Calculated properties

tetragonal (P42/nmc) Hf0.5Zr0.5O2:Sr with Sr at a cation-site fraction of 6.25% and compensating V_O at an O-site fraction of 3.12%, fully relaxed, single Hf15Zr15Sr2O62 SQS; DFT-LDA (remark: not checked against measurements; the tetragonal cell is distorted, and is tetragonal only on average); shortest pseudocubic lattice parameter 5.060 Å; median of the three pseudocubic lattice parameters 5.072 Å; length of the longest pseudocubic cell edge 5.110 Å